Computed values

* Ru (0001), bare, reaction Ru(tmm)(CO)3 → C7H5O3Ru* + H* (by C-H scission; Ru(tmm)(CO)3 = tricarbonyl(trimethylenemethane)ruthenium) at a full inhibitor layer of pivalic acid (bound by tBuCOOH → C5H9O2* + ½ H2; 3.8 per nm²), slab cell with a surface area of 1.57 nm²: rev-vdW-DF2//r2SCAN+rVV10 (remark: not checked against measurements; the inhibitors move aside, over an unknown barrier) final-state energy with products adsorbed, relative to reactants at infinite separation 0.35 eV